Simulation summary

Formula; Symmetry; System; Method; Result
Rh5IrB4; C2/m; 193Ir Mössbauer parameters; DFT-r2SCAN; Ir isomer shift relative to Ir metal -0.65 mm/s
Li2MgIr; P-43m; 193Ir Mössbauer parameters; DFT-r2SCAN; Ir isomer shift relative to Ir metal 0.94 mm/s
V14CrIr; Cmmm; 193Ir Mössbauer parameters; DFT-r2SCAN; Ir isomer shift relative to Ir metal 2.28 mm/s
SrIrF5; C2/c; 193Ir Mössbauer parameters; DFT-r2SCAN; Ir isomer shift relative to Ir metal -3.27 mm/s
Ni2Rh4IrPt; P4/mmm; 193Ir Mössbauer parameters; DFT-r2SCAN; Ir isomer shift relative to Ir metal 0.71 mm/s
Ra2ScIrO6; Fm-3m; 193Ir Mössbauer parameters; DFT-r2SCAN; "Ir isomer shift relative to Ir metal -0.33 mm/s; nuclear quadrupole splitting of Ir 0.00 mm/s"
BaIrSi; P4/nmm; 193Ir Mössbauer spectrum; r²SCAN+rVV10; Ir isomer shift relative to Ir metal 0.02 mm/s
Mg4RhIrSi2; P-6m2; 193Ir Mössbauer parameters; DFT-r2SCAN; Ir isomer shift relative to Ir metal 0.72 mm/s
NiGeIrO6; P-31c; 193Ir Mössbauer parameters; DFT-r2SCAN; Ir isomer shift relative to Ir metal 0.67 mm/s
Sc4IrAu2Zn; R-3m; 193Ir Mössbauer parameters; DFT-r2SCAN; Ir isomer shift relative to Ir metal 2.10 mm/s
CaNiIrGe2; I-4m2; 193Ir Mössbauer parameters; DFT-r2SCAN; Ir isomer shift relative to Ir metal -0.10 mm/s
Cr2IrN; R3m; 193Ir Mössbauer spectrum; DFT-r2SCAN; Ir isomer shift relative to Ir metal 0.59 mm/s